Σ13 coincidence site lattice boundary on the (134) plane in molybdenum
functional: r2SCAN (on a learned potential's structure, mesh ang: 32)
grain boundary energy per unit area: 1.97 J/m2

Σ9(114) CSL boundary in copper in its second atomic arrangement
functional: r2SCAN
grain boundary energy per unit area: 0.77 J/m2
grain boundary expansion: 0.273 angstrom
specific resistance γ$_{R}$: 0.102 fΩ m²